uncovered (110) face of molybdenum, surface Mo atom (bonded to 10 Mo, and to Mo and Cl of the adsorbate; level with the adsorbate-free surface's top heavy atom; one of 3 alike) beside the adsorbed product of the step MoCl5 → MoCl4* + Cl*, surface coverage 0.89 nm⁻² by RPBE ΔSCF on r2SCAN+rVV10 geometries (remark: its lab check passed, but had no case like this; the product may have lower forms) -> E_B(Mo 3d5/2) (E_F = 0, calibrated to one experimental line) 227.71 eV, E_B(Mo 3d5/2) − E_B(substrate Mo 3d5/2) -0.18 eV